## isolated Pd adatom at the A step of stepped Hf(0001) (square microfacet)
GGA-PBEsol results
first-neighbour Hf distance at the step foot: 2.65 Å
Hirshfeld local magnetic moment magnitude at the bottom of the step: 0.00 μB